DFT results

When Sr3AuIn3Ge2 in P-62m, No. 189 is calculated with DFT (r2SCAN), the ε′(633 nm) is -3.3 and the imaginary part of the dielectric function at 633 nm is 32.
When Au2SiTe3 in Imm2, No. 44 is calculated with r²SCAN+rVV10, the ε′(633 nm) is 8.2 and the imaginary part of the dielectric function at 633 nm is 10.
We ran r²SCAN+rVV10 on Sr2Rh3AgBi4 in P-4m2, No. 115 and found that its ε′(633 nm) is -3.5 and its imaginary part of the dielectric function at 633 nm is 9.6.
We ran DFT (r2SCAN) on Li2LaTa2O7 in I4/mmm, No. 139 and found that its ε′(633 nm) is 1.6 and its imaginary part of the dielectric function at 633 nm is 0.68.
When YSc5Al4 in P4/mmm is calculated with DFT (r2SCAN), the ε′(633 nm) is -1.4 and the imaginary part of the dielectric function at 633 nm is 24.
When LiZrPd in P4/nmm, No. 129 is calculated with DFT (r2SCAN), the ε′(633 nm) is 1.1 and the imaginary part of the dielectric function at 633 nm is 20.
When YPtAs in P63/mmc, No. 194 is calculated with DFT (r2SCAN), the ε′(633 nm) is 5.5 and the imaginary part of the dielectric function at 633 nm is 14.
When La3Pt in Pnma, No. 62 is calculated with DFT (r2SCAN), the ε′(633 nm) is -12 and the imaginary part of the dielectric function at 633 nm is 18.